| Formula | Space group | System | Functional | Remark | Isotropic part of the ⁹³Nb hyperfine tensor [MHz] |
|---|---|---|---|---|---|
| monoclinic ZrO₂ | P2₁/c, No. 14 | Nb substitutional on Zr (NbZr), charge 0, spin 1/2, about C1 symmetry, nucleus: Nb with 7 O at 2.00 to 2.27 Å, part of the defect and with the most spin | r²SCAN on HSE06 geometries | transition-metal guests' couplings missed their lab check; much of the isotropic part may be the PAW potential's error; the PAW potential put a test molecule's isotropic part far off; the orbital term is left out, and may be large; in a test radical the isotropic part was over 25% off the all-electron value | -262 |